Q: What does r²SCAN on r²SCAN+rVV10 geometries give for a freestanding (011)-oriented HfO₂ thin film 8 cation layers thick, cut from the ferroelectric orthorhombic Pca2_1 phase (polar axis [001], coverage of 2 H₂O per 37 Å² on each face, with 1 H⁺ per 37 Å² shifted from the positive face to the negative face) (remark: not checked against measurements; sensitive to the arrangement of H)?
A: The vacuum level at the polarization's positive face minus that at its negative face is 1.38 eV.

Task: estimate the r²SCAN on r²SCAN+rVV10 geometries result for a freestanding (011)-oriented Hf₀.₅Zr₀.₅O₂ thin film 8 cation layers thick, cut from the ferroelectric orthorhombic Pca2_1 phase ([001] polar axis, Hf and Zr on alternating atomic planes, HCl adsorbed on both surfaces at 1 per 37 Å² each) (remark: not checked against measurements; it may have no barrier to the lower form; sensitive to the arrangement of H; only metastable).
Answer: vacuum level at the polarization's positive face minus that at its negative face -2.61 eV

Q: What does r²SCAN+rVV10 give for a freestanding (011)-oriented ZrO₂ thin film 8 cation layers thick, cut from the ferroelectric orthorhombic Pca2_1 phase (polar axis along c, 1×2 cell, OH⁻ added to the positive face and H⁺ to the negative face, 1 of each per 76 Å² cell) (remark: not checked against measurements; sensitive to the arrangement of H)?
A: The vacuum level at the polarization's positive face minus that at its negative face is -0.10 eV.